Computed values

r²SCAN gives a neutral O monovacancy (3-fold site) in BiRh2MgO6 in R3 (40 atoms per supercell) a mean outward shift of the defect site's first shell of neighbours of 0.080 Å and a largest shift of a host atom of 0.272 Å. r²SCAN predicts that neutral Al on the Sc site (8-fold site) in AlZnAg2Sc4 in R-3m (32 atoms per supercell) has a density of states within about 0.4 eV of the Fermi level of 0.748 states/eV per atom. HSE06 gives a (11-20) slab of NiBaO3 in P63mc (11.2 Å thick layer) a theoretical band gap of 2.67 eV. OFR2 predicts that Sc6O4N in C2 has a density of states within about 0.4 eV of the Fermi level of 0.396 states/eV per atom and an energy of mixing from Sc6N5 and Sc6O5 in the C2/m structure of -42.17 meV/atom.